Si, Ag_Si, charge -2, spin 1/2, about C1 symmetry, nucleus: Si with 3 Si at 2.31 to 2.36 Å and 1 Ag at 2.40 Å, 3.79 Å from the atom with the most spin by HSE06 hybrid DFT (remark: the isotropic part lacks core polarization) => principal ²⁹Si hyperfine value (smallest in size) -82.6 MHz, principal ²⁹Si hyperfine value (middle in size) -84.0 MHz, principal ²⁹Si hyperfine value (largest in size) -132 MHz